DFT results

Task: estimate the r2SCAN+rVV10 result for the reaction RuCp2 → C10H9Ru* + H* (by C-H scission; RuCp2 = bis(cyclopentadienyl)ruthenium) at a full inhibitor layer of aniline (bound by aniline → C6H6N* + ½ H2; 1.9 per nm²), less one molecule per cell, on bare Ru(0001) (1.57 nm² cell).
Answer: reacting C–H bond distance at the saddle point 1.54 Å, reacting H–Ru bond distance at the saddle point 1.66 Å and reacting C–Ru bond distance at the saddle point 2.02 Å